Simulation summary

We ran DD-r²SCAN on Tc on the Hf site in baddeleyite-type HfO2 (net spin moment: 1 μB for charge -4, 0 μB for charge -5) (remark: one charge is never the lowest (negative U); such values missed their lab check) and found that its E_rel (q = -4, from the q = -5 geometry) is 0.89 eV, its Huang–Rhys factor in charge state -4, starting from the geometry of charge state -5 is 24, its effective phonon energy at charge -4, -4/-5 configuration coordinate is 30 meV, its E_rel (q = -5, from the q = -4 geometry) is 0.85 eV, its Huang–Rhys factor in charge state -5, starting from the geometry of charge state -4 is 23 and its effective phonon energy at charge -5, -4/-5 configuration coordinate is 29 meV. When Cu at an interstitial site in α-quartz SiO2 (space group No. 154) (net spin moment: 0 μB for charge +1, 1 μB for charge 0) is calculated with DFT (r2SCAN) (remark: one charge is never the lowest (negative U); from an extrapolated curve; such values missed their lab check), the E_rel (q = 0, from the q = +1 geometry) is 1.71 eV. When Mg at a substitutional site in Si (net spin moment: 2 μB for charge 0, 1 μB for charge -1) is calculated with hybrid DFT (HSE06) (remark: the spin is unsure; such values missed their lab check), the E_rel (q = 0, from the q = -1 geometry) is 0.12 eV, the Huang–Rhys factor in charge state 0, starting from the geometry of charge state -1 is 5.7, the effective phonon energy at charge 0, 0/-1 configuration coordinate is 21 meV, the E_rel (q = -1, from the q = 0 geometry) is 0.15 eV, the Huang–Rhys factor in charge state -1, starting from the geometry of charge state 0 is 5.6 and the effective phonon energy at charge -1, 0/-1 configuration coordinate is 27 meV. We ran DD-r²SCAN on an O-site vacancy in α-Al2O3 (space group No. 167) (net spin moment: 0 μB for charge +2, 1 μB for charge +1) (remark: such values missed their lab check) and found that its E_rel (q = +2, from the q = +1 geometry) is 1.64 eV, its Huang–Rhys factor in charge state +2, starting from the geometry of charge state +1 is 26, its effective phonon energy at charge +2, +2/+1 configuration coordinate is 57 meV, its E_rel (q = +1, from the q = +2 geometry) is 1.62 eV, its Huang–Rhys factor in charge state +1, starting from the geometry of charge state +2 is 25 and its effective phonon energy at charge +1, +2/+1 configuration coordinate is 57 meV. We ran DFT (r2SCAN) on S on the N site in β-Si3N4 (space group No. 176) (N site, CN = 3 (Si), d_avg = 1.74 Å, M = 0 μB (q = -1), 1 μB (q = -2), metastable at q = -1) (remark: it has rearranged away from the named sites; one charge is never the lowest (negative U); such values missed their lab check) and found that its E_rel (q = -1, from the q = -2 geometry) is 1.08 eV, its Huang–Rhys factor in charge state -1, starting from the geometry of charge state -2 is 34, its effective phonon energy at charge -1, -1/-2 configuration coordinate is 27 meV, its E_rel (q = -2, from the q = -1 geometry) is 1.26 eV, its Huang–Rhys factor in charge state -2, starting from the geometry of charge state -1 is 38 and its effective phonon energy at charge -2, -1/-2 configuration coordinate is 29 meV. We ran hybrid DFT (HSE06) on B at an interstitial site in 4H-SiC (net spin moment: 1 μB for charge +2, 0 μB for charge +1) (remark: such values missed their lab check) and found that its E_rel (q = +2, from the q = +1 geometry) is 0.59 eV, its Huang–Rhys factor in charge state +2, starting from the geometry of charge state +1 is 9.0, its effective phonon energy at charge +2, +2/+1 configuration coordinate is 61 meV, its E_rel (q = +1, from the q = +2 geometry) is 0.47 eV, its Huang–Rhys factor in charge state +1, starting from the geometry of charge state +2 is 6.5 and its effective phonon energy at charge +1, +2/+1 configuration coordinate is 65 meV. When a vacancy of Ga next to interstitial H in InGaZnO4 (space group P2/m) (with its cations ordered, net spin 1 μB at charge +1 and 0 μB at charge 0) is calculated with DD-r²SCAN (remark: one charge is never the lowest (negative U); such values missed their lab check), the E_rel (q = +1, from the q = 0 geometry) is 1.38 eV, the Huang–Rhys factor in charge state +1, starting from the geometry of charge state 0 is 37, the effective phonon energy at charge +1, +1/0 configuration coordinate is 34 meV, the E_rel (q = 0, from the q = +1 geometry) is 1.60 eV, the Huang–Rhys factor in charge state 0, starting from the geometry of charge state +1 is 43 and the effective phonon energy at charge 0, +1/0 configuration coordinate is 34 meV. When a vacancy–H defect pair (V_Ga–H_i) in GaN (net spin moment: 1 μB for charge -1, 0 μB for charge -2) is calculated with DD-r²SCAN (remark: such values missed their lab check), the E_rel (q = -1, from the q = -2 geometry) is 0.60 eV, the Huang–Rhys factor in charge state -1, starting from the geometry of charge state -2 is 14, the effective phonon energy at charge -1, -1/-2 configuration coordinate is 36 meV, the E_rel (q = -2, from the q = -1 geometry) is 0.69 eV, the Huang–Rhys factor in charge state -2, starting from the geometry of charge state -1 is 16 and the effective phonon energy at charge -2, -1/-2 configuration coordinate is 39 meV.